First-principles data

Calculations on interstitial O at the Σ3 (112)[1-10] symmetric tilt grain boundary in rock-salt TiN (one solute atom per 0.88 nm²) with GGA-PBEsol (remark: not checked against measurements) yield a segregation energy from an interstitial site in bulk TiN (negative if bound) (most stable site) of -5.42 eV.